Within PBEsol, Ti3In2(10-11) surface (R-3m, rhombohedral) (11.7 Å slab) is found to have a ⟨dNN⟩ of 2.797 Å, a film thickness (nucleus to nucleus) of 10.68 Å and a minimum interatomic distance of 2.736 Å.

Within PBEsol, LiPrO2(001) surface (P21/c, monoclinic) (5.5 Å slab) is found to have a ⟨dNN⟩ of 1.942 Å, a film thickness (nucleus to nucleus) of 4.691 Å and a minimum interatomic distance of 1.834 Å.

Ag2V3S6Se(10-10) surface (P-62m, hexagonal) (9.4 Å slab) was studied in r2SCAN (remark: doubtful), where its ⟨dNN⟩ equals 2.355 Å, its film thickness (nucleus to nucleus) equals 8.170 Å and its minimum interatomic distance equals 2.240 Å.

V2CGe(11-20) surface (R3m, rhombohedral) (8.8 Å slab) was studied in r2SCAN, where its ⟨dNN⟩ equals 2.108 Å, its film thickness (nucleus to nucleus) equals 7.595 Å and its minimum interatomic distance equals 1.898 Å.

Within r2SCAN, the (001) surface of BaAg2AlSe4 (I222) (12.0 Å film) is found to have a ⟨dNN⟩ of 2.557 Å, a film thickness (nucleus to nucleus) of 10.81 Å and a minimum interatomic distance of 2.367 Å.

TiPt3Si6(11-20) surface (P3m1, trigonal) (5.7 Å slab) was studied in r2SCAN, where its ⟨dNN⟩ equals 2.410 Å, its film thickness (nucleus to nucleus) equals 4.626 Å and its minimum interatomic distance equals 2.315 Å.

A nanosheet of SbAsO3 (P21/c, monoclinic) (1-layer slab) was studied in HSE06+D3, where its ⟨dNN⟩ equals 1.820 Å, its thickness excluding van der Waals radii equals 4.102 Å, its lattice constant a equals 4.582 Å and its length of lattice vector b equals 6.872 Å.

Within r2SCAN, YWN2(001) surface (Pnma, orthorhombic) (10.4 Å slab) is found to have a ⟨dNN⟩ of 2.110 Å, a film thickness (nucleus to nucleus) of 10.15 Å and a minimum interatomic distance of 1.897 Å.

Within HSE06, the (010) surface of Be2Zn3SSe4 (Cm) (3.8 Å film) is found to have a ⟨dNN⟩ of 2.172 Å, a film thickness (nucleus to nucleus) of 2.490 Å and a minimum interatomic distance of 1.993 Å.

Within r2SCAN, Ta4Mo3(0001) surface (R-3m, rhombohedral) (19.6 Å slab) is found to have a ⟨dNN⟩ of 2.702 Å, a film thickness (nucleus to nucleus) of 18.21 Å and a minimum interatomic distance of 2.540 Å.

Ni3Ag3Sn2(11-20) surface (R-3m, rhombohedral) (6.5 Å slab) was studied in r2SCAN, where its ⟨dNN⟩ equals 2.591 Å, its film thickness (nucleus to nucleus) equals 4.574 Å and its minimum interatomic distance equals 2.431 Å.

Within r2SCAN, MgTiAu4(110) surface (P4/mmm, tetragonal) (9.6 Å slab) is found to have a ⟨dNN⟩ of 2.760 Å, a film thickness (nucleus to nucleus) of 7.479 Å and a minimum interatomic distance of 2.706 Å.

The (110) surface of VWGeSi3 (P4mm) (4.5 Å film) was studied in r2SCAN, where its ⟨dNN⟩ equals 2.480 Å, its film thickness (nucleus to nucleus) equals 3.070 Å and its minimum interatomic distance equals 2.434 Å.

Within r2SCAN, Na6CdGe2(010) surface (C2/m, monoclinic) (7.8 Å slab) is found to have a ⟨dNN⟩ of 2.882 Å, a film thickness (nucleus to nucleus) of 5.954 Å and a minimum interatomic distance of 2.529 Å.

Within PBEsol, DyCuAs2(100) surface (P4/nmm, tetragonal) (3.9 Å slab) is found to have a ⟨dNN⟩ of 2.540 Å, a film thickness (nucleus to nucleus) of 3.409 Å and a minimum interatomic distance of 2.380 Å.

Y3Se2(10-11) surface (R-3c, rhombohedral) (8.5 Å slab) was studied in r2SCAN, where its ⟨dNN⟩ equals 2.755 Å, its film thickness (nucleus to nucleus) equals 7.350 Å and its minimum interatomic distance equals 2.709 Å.

TiCrIrZn(110) surface (F-43m, cubic) (4.3 Å slab) was studied in PBEsol, where its ⟨dNN⟩ equals 2.488 Å, its film thickness (nucleus to nucleus) equals 2.543 Å and its minimum interatomic distance equals 2.457 Å.

Within r2SCAN, Fe9Ge(010) surface (C2/m, monoclinic) (6.0 Å slab) is found to have a ⟨dNN⟩ of 2.447 Å, a film thickness (nucleus to nucleus) of 4.335 Å and a minimum interatomic distance of 2.416 Å.

Within HSE06, Cd2HgS2Se(010) surface (Imm2, orthorhombic) (8.4 Å slab) is found to have a ⟨dNN⟩ of 2.511 Å, a film thickness (nucleus to nucleus) of 6.772 Å and a minimum interatomic distance of 2.469 Å.

The (11-20) surface of HgZn3S3Te (P3m1) (6.0 Å film) was studied in HSE06, where its ⟨dNN⟩ equals 2.353 Å, its film thickness (nucleus to nucleus) equals 4.759 Å and its minimum interatomic distance equals 2.253 Å.

HfNiAl(10-10) surface (P-62m, hexagonal) (17.7 Å slab) was studied in r2SCAN, where its ⟨dNN⟩ equals 2.528 Å, its film thickness (nucleus to nucleus) equals 16.42 Å and its minimum interatomic distance equals 2.406 Å.

Within r2SCAN, the (111) facet of vacancy-ordered double perovskite rubidium hexaiodopalladate(IV) (12.8 Å slab) is found to have a ⟨dNN⟩ of 2.966 Å, a film thickness (nucleus to nucleus) of 9.664 Å and a minimum interatomic distance of 2.704 Å.

Within r²SCAN+D3(BJ), a nanosheet of ZrS2Br2 (P-1, triclinic) (4-layer) is found to have a ⟨dNN⟩ of 2.428 Å.

The (100) surface of ScZrTiAl (P4/nmm) (8.3 Å film) was studied in r2SCAN, where its ⟨dNN⟩ equals 2.853 Å, its film thickness (nucleus to nucleus) equals 6.779 Å and its minimum interatomic distance equals 2.714 Å.

Within r2SCAN, TiRu6Si5(010) surface (Cmmm, orthorhombic) (12.4 Å slab) is found to have a ⟨dNN⟩ of 2.482 Å, a film thickness (nucleus to nucleus) of 10.54 Å and a minimum interatomic distance of 2.442 Å.

A (001) slab of BaIr4In6 (ca. 10 Å thick, in the ordered crystal's own setting, outermost In sites occupied by Al) was studied in PBEsol, where its ⟨dNN⟩ equals 2.574 Å, its thickness excluding van der Waals radii equals 8.228 Å and its dNN between a substituted site and the rest of the film equals 2.445 Å.

Within r2SCAN, FeCo4Ni(11-20) surface (P3m1, trigonal) (3.7 Å slab) (remark: doubtful: the cells may differ in a second way, such as a distortion that only some of them made, so their differences needn't come from the stated change) is found to have a ⟨dNN⟩ of 2.348 Å and a film thickness (nucleus to nucleus) of 2.494 Å.

Within PBEsol, a (010) slab of Sr4RhAg (ca. 14 Å thick, in the ordered crystal's own setting, outermost Sr sites occupied by La) is found to have a ⟨dNN⟩ of 2.992 Å, a thickness excluding van der Waals radii of 11.64 Å and a dNN between a substituted site and the rest of the film of 2.673 Å.

Within PBEsol, a (101) slab of BaRu2As2 (ca. 8 Å thick, in the ordered crystal's own setting, outermost As sites occupied by P) is found to have a ⟨dNN⟩ of 2.513 Å, a thickness excluding van der Waals radii of 6.274 Å and a dNN between a substituted site and the rest of the film of 2.251 Å.

The (001) surface of CoPt (P4/nmm) (7.2 Å film) was studied in PBEsol, where its ⟨dNN⟩ equals 2.518 Å, its film thickness (nucleus to nucleus) equals 5.078 Å and its minimum interatomic distance equals 2.459 Å.

V3Mo3Al(100) surface (P-1, triclinic) (10.2 Å slab) was studied in r2SCAN, where its ⟨dNN⟩ equals 2.545 Å, its film thickness (nucleus to nucleus) equals 9.673 Å and its minimum interatomic distance equals 2.461 Å.

Within r2SCAN, PtNi5Al6(010) surface (Cmmm, orthorhombic) (12.3 Å slab) is found to have a ⟨dNN⟩ of 2.461 Å, a film thickness (nucleus to nucleus) of 10.49 Å and a minimum interatomic distance of 2.381 Å.